Mg3ZnO4 (space group P3m1) by HSE06+BSE -> E_b (lowest direct exciton) 0.661 eV, lowest optically allowed excitonic transition energy 3.189 eV, index of refraction at 589 nm (excitons included) 1.867
CaO2 (space group C2/c) by HSE06+BSE -> E_b (lowest direct exciton) 1.984 eV, index of refraction at 589 nm (excitons included) 1.848; vs experimental value: CaO2 (tetragonal, I4/mmm): refractive index 1.895 (at 589 nm)
KNa2MgH5 (space group Immm) by HSE06+BSE -> E_b (lowest direct exciton) 0.904 eV, index of refraction at 589 nm (excitons included) 2.027
TiBaAs2O8 (space group C2/m) by HSE06+BSE -> E_b (lowest direct exciton) 1.028 eV, index of refraction at 589 nm (excitons included) 2.009
h-boron nitride (space group P63/mmc), at 4 GPa by HSE06+BSE -> E_b (lowest direct exciton) 0.612 eV, index of refraction at 589 nm (excitons included) 2.229; vs experimental value: BN (hexagonal (graphite-like), P63/mmc) at ambient pressure: refractive index 1.8 (300 K, infrared); BN (hexagonal, P63/mmc) at ambient pressure: exciton binding energy 130 meV, or 0.13 eV
calcium pyrotantalate (space group C2/m) by G0W0+BSE -> E_b (lowest direct exciton) 1.858 eV, lowest optically allowed excitonic transition energy 5.405 eV, index of refraction at 589 nm (excitons included) 1.822
rock-salt SrSe (space group Fm-3m), -1.2% biaxial strain in the (001) plane by HSE06+BSE -> E_b (lowest direct exciton) 0.289 eV, lowest optically allowed excitonic transition energy 3.348 eV, index of refraction at 589 nm (excitons included) 2.504; vs experimental value: unstrained SrSe (Fm-3m): refractive index 2.22 (at 589 nm)
CaF2 (space group Fm-3m) by HSE06+BSE -> E_b (lowest direct exciton) 1.317 eV, lowest optically allowed excitonic transition energy 8.325 eV, index of refraction at 589 nm (excitons included) 1.576; vs experimental value: exciton binding energy 1 eV (single crystal, from exciton peak to conduction band bottom, spectra accuracy about 0.6 eV, X-ray emission/quantum yield spectra), refractive index 1.43 (typical value)
Y2KF7 (space group Cmmm) by HSE06+BSE -> E_b (lowest direct exciton) 1.463 eV, lowest optically allowed excitonic transition energy 7.212 eV, index of refraction at 589 nm (excitons included) 1.537
tetragonal barium tungstate, sheared by +3.6% between the [110] and [001] axes by HSE06+BSE -> E_b (lowest direct exciton) 2.073 eV, lowest optically allowed excitonic transition energy 4.721 eV, index of refraction at 589 nm (excitons included) 1.915; vs experimental value: unstrained BaWO4 (tetragonal, I41/a): refractive index 1.84 (at 1064 nm)
RbCsHCl (space group R3m) by G0W0+BSE -> E_b (lowest direct exciton) 1.243 eV, lowest optically allowed excitonic transition energy 4.519 eV, index of refraction at 589 nm (excitons included) 1.711
lithium oxide (space group Pnma), +1.6% [100] uniaxial strain by HSE06+BSE -> E_b (lowest direct exciton) 0.944 eV, lowest optically allowed excitonic transition energy 6.584 eV, index of refraction at 589 nm (excitons included) 1.798; vs experimental value: unstrained Li2O (Fm-3m): refractive index 1.644 (at 589.3 nm, 293 K)
ordered Ga0.5Al0.5BN2 (space group R3m), ε_biax = +1% in the (0001) plane by HSE06+BSE -> E_b (lowest direct exciton) 0.421 eV, lowest optically allowed excitonic transition energy 4.431 eV, index of refraction at 589 nm (excitons included) 2.237
palmierite-type barium orthovanadate, -1.5% [1-100] uniaxial strain by HSE06+BSE -> E_b (lowest direct exciton) 1.954 eV, index of refraction at 589 nm (excitons included) 2.003
Ba2MgF6 (space group I4/mmm), +0.75% biaxial strain in the (001) plane by HSE06+BSE (remark: doubtful: the reference from which the result counts may be unsound) -> E_b (lowest direct exciton) 1.200 eV
Ba2CN2Cl2 (space group C2/m) by HSE06+BSE -> E_b (lowest direct exciton) 1.277 eV, lowest optically allowed excitonic transition energy 4.638 eV, index of refraction at 589 nm (excitons included) 1.901